{"formula": "a-InGaO (In:Ga = 1:1)", "case": "In atom (bonded to 5 O; 3.99 Å from the defect) at interstitial H (charge -1; as H on metal; nearest metals Ga at 1.5 Å, In at 2.0 Å, In at 2.8 Å, Ga at 3.1 Å and In at 3.5 Å)", "xc": "r2SCAN", "remark": "such values missed their lab check, which had only other elements; a learned potential made the glass; usually not the lowest form at this charge", "C_Q(¹¹⁵In) [MHz]": 158, "electric field gradient asymmetry parameter": 0.40}
{"formula": "Si–C bond cleavage by HF in the low-k organosilicate cluster model Si(CH3)(OH)2-CH3 in aqueous solution", "case": "3 additional explicit water molecules, 1 M etchant, dissociative pathway", "xc": "ωB97M-V/SMD//B3LYP-D4", "remark": "this method missed its lab check", "Gibbs energy change ΔG for forming the prereaction complex from the separated reactants at 25 °C [kJ/mol]": 21.3, "Gibbs energy of the first transition state relative to the separated reactants (Si-C breaks and 3 H transfers, 25 °C) [kJ/mol]": 166.2, "Gibbs free energy of the intermediate (bond cleaved, nothing in its place) relative to the separated reactants at 25 °C [kJ/mol]": 116.0, "relative Gibbs energy of the post-reaction complex (25 °C, separated reactants as zero) [kJ/mol]": -99.5}